formula; symmetry; case; method; remark; surface energy [J m-2]
Pt2Cu5Ge; Pbam, No. 55; (100)-oriented surface, 7.9 Å slab; HSE06; doubtful: it includes the strain energy of another functional's geometry; 1.5
LaCuIn3; I4mm, No. 107; (100)-oriented surface, 4.5 Å slab; PET-OMAD-S (machine-learned potential); -; 0.8
Rb2NbO3F; I4mm, No. 107; (100)-oriented surface, 8.0 Å slab; LDA; doubtful: it includes the strain energy of another functional's geometry; 0.8
CaNiSi3; I4mm, No. 107; (100)-oriented surface, 6.1 Å slab; LDA; doubtful: it includes the strain energy of another functional's geometry; 1.4
Ga3AlN2As2; Cm, No. 8; (010)-oriented surface, 8.9 Å slab; MS0; doubtful: it includes the strain energy of another functional's geometry; 0.0
CaNi4Si2; P42/mnm; (001) surface, 9.0 Å film; r2SCAN; -; 2.0
LaYSeS; R3m, No. 160; (11-20)-oriented surface, 16.1 Å slab; r2SCAN; -; 1.1
Ta2Nb5; R-3m, No. 166; (0001)-oriented surface, 13.3 Å slab; PBEsol; -; 2.9
Fe2MnGeN; I4/mcm, No. 140; (100)-oriented surface, 5.1 Å slab; r2SCAN; "not the ground state; doubtful"; 1.1
LuAlSi; Cmcm, No. 63; (100)-oriented surface, 7.9 Å slab; HISS+SOC; doubtful: it includes the strain energy of another functional's geometry; 1.5
Rh2ZnIn5; P4_2/m, No. 84; (001)-oriented surface, 10.7 Å slab; vdW-DF3-opt2; doubtful: it includes the strain energy of another functional's geometry; 1.2
BaNi2Si; R-3m, No. 166; (11-20)-oriented surface, 12.0 Å slab; WC; doubtful: it includes the strain energy of another functional's geometry; 1.1
NbVMo3; Cmcm; (110) surface, 8.5 Å film; r2SCAN; -; 3.1
α-PbO2-type SnO2; -; (110)-oriented surface, 3.7 Å slab; r²SCAN+D3(BJ)-ATM; -; 1.4
PbTe2; I4/mcm, No. 140; (100)-oriented surface, 3.4 Å slab; r2SCAN; -; 0.4
B1 ScSe; -; (110)-oriented surface, 9.5 Å slab; LDA; doubtful: it includes the strain energy of another functional's geometry; 1.1
RuNi4; Immm; (001) surface, 12.4 Å film; SevenNet-0 (machine-learned potential); -; 2.1
SrPdP; P-6m2; (11-20) surface, 8.2 Å film; BLYP; doubtful: it includes the strain energy of another functional's geometry; 0.8
ZnP2; Pna2_1, No. 33; (100)-oriented surface, 9.2 Å slab; PBEsol+D3(BJ); -; 0.9
MgPdGa; P-62m, No. 189; (10-10)-oriented surface, 21.3 Å slab; vdW-DF-cx; doubtful: it includes the strain energy of another functional's geometry; 1.4
Mg2CuNiGe2; Ibam; (010) surface, 6.2 Å film; MACE-MPA-0 (machine-learned potential); -; 0.7
Na6AsBi; P-6m2, No. 187; (11-20)-oriented surface, 5.2 Å slab; optPBE-vdW; doubtful: it includes the strain energy of another functional's geometry; 0.3
MnPt7Si2; I4/mmm, No. 139; (100)-oriented surface, 7.9 Å slab; r2SCAN; not the ground state; 1.9
UOs2; P6_3/mmc, No. 194; (10-10)-oriented surface, 4.7 Å slab; HSE06; doubtful: it includes the strain energy of another functional's geometry; 2.6